{"compound": "orthorhombic Hf2Zr3Rh3", "space_group": "Immm", "method": "r²SCAN", "ωp [eV]": 3.86, "RMS Fermi velocity [×10⁵ m/s]": 3.39, "resistivity–mean free path product (ρλ) [×10⁻¹⁶ Ω m²]": 12.5, "lowest plasma frequency ωp [eV]": 2.68, "largest principal plasma frequency [eV]": 4.72, "figure of merit ρλ along the optimal transport axis [×10⁻¹⁶ Ω m²]": 8.01}